Calculated properties

* bare monoclinic ZrO2(-111), surface Zr atom (bonded to 6 O, and to P of the adsorbate; 1.1 Å below the adsorbate-free surface's top heavy atom) beside intact adsorbed PH3, coverage 0.75 per nm²: r2SCAN on r2SCAN+rVV10 geometries Bader charge of Zr (ground state) 2.61 e, Bader charge of Zr (with the core hole, counting its charge) 2.63 e
* HfZrO4 in Pc, no. 7, (C_O–W_Hf) defect complex, polar orthorhombic phase, alternating Hf/Zr (001) layers, charge state 0, O site coordinated by 2 Hf (2.04–2.13 Å) and 1 Zr (2.17 Å): r2SCAN Bader charge of Zr (one atom 3.4 Å from the defect's centre) 2.67 e, Bader charge of O (one atom 3.5 Å from the defect's centre) -1.32 e, Bader charge of O (one atom 3.6 Å from the defect's centre) -1.34 e
* bare (10-10) β-Si3N4, Zr atom (in Cl2Zr; bonded to 2 Cl, and to 3 N of the surface) of reacted ZrCl4 (split into Cl2Zr (on N and Si) and 2 × Cl (on Si)), adsorbate coverage of 0.76 per nm²: r2SCAN on r2SCAN+rVV10 geometries (remark: other products may be lower; less sure, as electrons probably drifted into a level that the hole pulls down) Bader charge of Zr (with the core hole, counting its charge) 2.12 e, adsorbate's gain of Bader electrons with the core hole (which overstates the charge transfer) 0.92